Simulation summary

first transition state in the aqueous cleavage of the Zn-O bond of Zn(OH)(H2O)2-OSn(OH)3 (a cluster model of an oxide of In, Ga, Zn or Sn, such as IGZO or ITO) by oxalic acid, 3 further explicit waters, etchant at 1 mol/L, a path on which the metal first binds the new group; at this point: Zn-O forms by B3LYP-D4/C-PCM → magnitude of the imaginary frequency 66 cm-1, Zn-O distance (forming bond) 2.541 Å, angle between the forming bond and the bond to the leaving group 84 degrees
wurtzite GaN (P63mc), Os on Ga's site, charge +3, spin 1, about C3v symmetry by PBEsol on HSE06 geometries → net spin on all the Ga atoms 0.21 electrons, net spin on all the N atoms 0.81 electrons, net spin on all the Os atoms 0.97 electrons
XeF2 on the pristine bixbyite In2O3 (111) surface, coverage 0.56 per nm², reacted: split into XeF (on O) and F (on In), 1 Xe-F bond opened by HSE06-D3//r2SCAN+rVV10 (remark: not checked against measurements; other products may be lower) → reactive adsorption energy from the gas (negative if exothermic) -2.03 eV
Ru(0001), with a quarter layer of O in hcp hollows (2×2), band of the Hf-Cl stretch of Cl bonded to Hf (one mode per cell) at the reacting site after the step HfCl4 → HfCl3* + Cl*, 1.0 nm² cell by rev-vdW-DF2 (remark: the product may have lower forms) → mean length of the stretching bonds 2.357 Å
non-crystalline In–Ga–Zn oxide with [In]:[Ga]:[Zn] = 4:1:1, In atom (neighbours O at 2.11, 2.21, 2.22 and 2.23 Å; H at 1.80 Å; nearest metal In at 3.29 Å; 1.8 Å from the defect) at interstitial H (charge -1; as H on metal; nearest metals In at 1.8 Å, In at 3.1 Å, In at 3.4 Å, In at 3.5 Å and In at 3.5 Å) by HSE06 on r2SCAN geometries (remark: such values missed their lab check, which had only other elements; a learned potential made the glass; usually not the lowest form at this charge) → quadrupole coupling C_Q of ¹¹⁵In -176 MHz, field-gradient asymmetry η 0.13
one Cl atom on free-standing monolayer 1H-MoS2 with O in place of one S of the upper face by RPBE-D3(0) on r2SCAN+rVV10 geometries (remark: barely checked against measurements) → binding energy (at its deepest site, against the free atom, positive if bound) 0.86 eV, energy relative to ½ Cl2 (at its deepest site) 0.44 eV, energy relative to an adatom on the pristine sheet (at its deepest site) 0.00 eV
Cu (Fm-3m), cleavage through a sheet of Al on Cu sites in the (111) plane, 9.04 Al per nm² or 1 per 2 primitive cells of the plane, neutral cell, cut between atomic planes 2.06 Å apart by RPBE on rescaled r2SCAN geometries (remark: not checked against measurements) → change in the rigid work of separation per Al atom (from the pure crystal's) -0.14 eV, peak traction (in rigid separation, estimated at r2SCAN's peak opening) 16.5 GPa, relative change in the peak traction (from the pure crystal's, estimated at r2SCAN's peak opening) -4.6 %
In interstitial near the amorphous Al2O3/amorphous InGaZn4O7 interface, 0.7 Å into the amorphous InGaZn4O7 from interface 2, bonded to 5 O at charge +3, bonded to 5 O at charge +1 by HISS (remark: one site in one model; shallow levels aren't counted; includes a wider rearrangement of the stack; the defect moves or rebonds away from this site) → stable charge across the gap of amorphous InGaZn4O7 3 e
amorphous In-Ga oxide (In:Ga = 1:1), Ga atom (neighbours O at 1.83, 1.86, 1.87 and 1.90 Å; nearest metal In at 3.12 Å; 5.82 Å from the defect) at an O vacancy holding one H (charge 0; as H on metal; the missing O was bonded to 1 In and 2 Ga; nearest metals Ga at 1.8 Å, In at 2.1 Å, Ga at 2.8 Å, In at 3.5 Å and Ga at 3.7 Å) by LAK on r2SCAN geometries (remark: not checked against measurements; a learned potential made the glass; it may ionize in a larger cell; the isotropic part lacks core polarization; this form is never the stable one in HSE06) → isotropic ⁶⁹Ga hyperfine coupling 104 MHz, principal ⁶⁹Ga hyperfine value (smallest in size) 102 MHz, principal ⁶⁹Ga hyperfine value (middle in size) 102 MHz, principal ⁶⁹Ga hyperfine value (largest in size) 109 MHz
near-interface Ge dangling bond with three Ge back-bonds at GeO2/Ge(001), 1.5 Å into the Ge from interface 2, total charge 0, reaction: Ge-H + HF → Ge-F + H2 by HSE06 + transition-state theory with a kT/h prefactor (remark: one path at one site in one model; not checked against measurements) → log10 of the zero-point-corrected reverse rate per second (at 125 °C) -7.8, log10 of the zero-point-corrected reverse rate per second (at 400 °C) 0.9
non-crystalline In–Ga–Zn oxide with [In]:[Ga]:[Zn] = 1:1:4, Zn atom (bonded to 4 O; 2.43 Å from the defect) at an O vacancy with one H 3.8 Å away (charge -1; as H on metal; the missing O was bonded to 1 In, 1 Ga and 2 Zn; the metals nearest to the vacant site are Zn at 1.6 Å, In at 1.6 Å, Zn at 2.1 Å, Zn at 2.4 Å and Ga at 2.9 Å) by DFT-r2SCAN (remark: such values missed their lab check; a learned potential made the glass; it may ionize in a larger cell; metals trap two of the electrons, and in HSE06 such forms are almost never as stable as charge +1) → quadrupole coupling C_Q of ⁶⁷Zn 31.5 MHz, field-gradient asymmetry η 0.55
Ru72Ta18C10 in the amorphous state, melt-quenched by DFT-PBEsol (remark: a learned potential made the glass) → shortest distance from C to the nearest C 3.02 Å, shortest distance from C to the nearest Ta 2.14 Å, shortest distance from C to the nearest Ru 1.96 Å, shortest distance from Ta to the nearest Ta 2.87 Å, shortest distance from Ta to the nearest Ru 2.44 Å, shortest distance from Ru to the nearest Ru 2.35 Å